Task: estimate the r2SCAN+SOC result for a substitutional La impurity at the Sr site (La_Sr) in Sr2Au4Ge3Sb [C222, orthorhombic] (1 out of 6).
Answer: DOS within ~0.4 eV of E_F 0.353 states/eV per atom